First-principles data

HSE06-D3//r2SCAN+rVV10 run on atomic H adsorbed on α-cristobalite SiO2(101) with 4.9 OCH3 per nm², coverage 0.61 per nm², reacted: CH4 (with CH3 from the surface, unbound) (remark: not checked against measurements; other products may be lower) finished: reaction energy for chemisorption from the gas, with reaction at the surface (negative = exothermic) = -1.62 eV